Calculated properties

## K3SiTe3 (#12)
r²SCAN+rVV10 results
remark: without LO-TO splitting
highest zone-center phonon frequency: 448 cm⁻¹

## Mg2(BO3)F (#62)
r2SCAN meta-GGA results
static dielectric constant: 7.2